When a (100) film of YNi2Sb2 (about 9 Å thick (on the ordered crystal's own axes), with Fe for the outermost Ni) is calculated with HSE06, the density of states within about 0.2 eV of the Fermi level is 0.303 states/eV per atom, the spin polarisation near the Fermi level is 12.57 % and the largest spin moment on one atom is 2.946 μB.
We ran MACE-MPA-0 (machine-learned potential) on Co(Al) in CuAlSTe (I212121, no. 24) (1 out of 8) and found that its substitution energy is 1.62 eV.
We ran HSE06 on the Y3Au4Ga2 (010) surface (C2/m, no. 12) (9.0 Å thick film) (remark: doubtful: it includes the strain energy of another functional's geometry) and found that its surface energy is 1.39 J/m2.
We ran r2SCAN+rVV10 on the Rb3CrH6 (110) surface (Fm-3m, no. 225) (9.3 Å thick film) and found that its ionization energy is 3.80 eV.
When Zn substituting for Ga (next to 1 P and 3 Sb) in InGa3P3Sb (P3m1) (1 in 12) is calculated with r2SCAN (remark: doubtful: the moment doesn't fit the electron count, so bands are partly filled on this k-mesh), the computed gap between filled and empty levels is 0.000 eV.
We ran rVV10 on Zr2Pt4S6AsSe5 (P3m1, no. 156) (middle impurity pair) and found that its density of states within about 0.4 eV of the Fermi level is 0.257 states/eV per atom.
We ran r2SCAN on BaMgAsH (P4/nmm) and found that its lattice constant a is 4.410 Å and its lattice constant c is 9.524 Å.
We ran HSE06 on In5P2Sb3 (Immm, no. 71) and found that its computed band gap is 0.00 eV.
We ran PBEsol on hafnium germanate (I41/amd, no. 141) and found that its elastic constant C33 is 463.9 GPa, its elastic constant C44 is 92.22 GPa, its highest zone-centre vibration of the computed cell is 896.9 cm⁻¹, its Poisson's ratio (Hill average) is 0.315, its longitudinal speed of sound in a polycrystal is 6.686 km/s and its transverse speed of sound in a polycrystal is 3.475 km/s.
When a neutral Ag-on-Sn antisite (site 1 of 3) in Sr2Ag3AlSn4 (P-4m2) (30-atom cell, from the pure elements) is calculated with BEEF-vdW (remark: doubtful: it includes the strain energy of another functional's geometry), the defect formation energy is 0.16 eV.
When Ni(In) in h-yttrium indium oxide (1 out of 6) is calculated with PBEsol (remark: doubtful), the substitution energy is 2.90 eV.
When the (10-11) surface of FeCo2Ni2 (R-3m) (6.4 Å film) is calculated with MEAM (force field), the surface energy is 2.07 J/m2.